First-principles data

crystal	system	method	remark	result
indium zinc oxide (amorphous, 1 In per 1 Zn)	O atom (bonded to 1 In and 3 Zn; 2.94 Å from the defect) at interstitial H (charge -1; as H on metal; nearest metals Zn at 1.7 Å, In at 1.9 Å, Zn at 2.9 Å, Zn at 3.3 Å and Zn at 3.4 Å)	DFT (r2SCAN)	such values missed their lab check; a learned potential made the glass; usually not the lowest form at this charge; includes a lasting rearrangement of the glass	C_Q(¹⁷O) -2.30 MHz; quadrupolar asymmetry parameter ηQ 0.62
an extra In atom in amorphous In2O3	charge +3, Fermi level at mid-gap, mean over cells' lowest sites	DD-PBE0 on r2SCAN geometries	not checked against measurements; a learned potential made the glass; the glass settled further in some cells	solution energy relative to a free In atom -6.79 eV
corundum (aluminum(III) oxide)	aluminum-site sodium, net spin 2 μB at charge +2 and 3 μB at charge +1, in a metastable form at charge +1	DFT (r2SCAN)	the spin is unsure; one charge would lose its carrier to a band	generalized coordinate change ΔQ, charge states +2/+1 3.53 amu^½ Å; maximum displacement of any atom between the q = +2 and q = +1 geometries 0.45 Å
hafnon (hafnium(IV) silicate)	complex formed by hafnium-site yttrium and an oxygen-site vacancy, charge 0, spin 1/2, about Cs symmetry, nucleus: Hf with 7 O at 2.06 to 2.24 Å, 3.14 Å from the atom with the most spin	hybrid DFT (HSE06)	this charge is never the stable one; the isotropic part lacks core polarization	Hf-177 isotropic HFCC -5.22 MHz; ¹⁷⁷Hf anisotropic hyperfine parameter b (A∥ = a + 2b) 1.96 MHz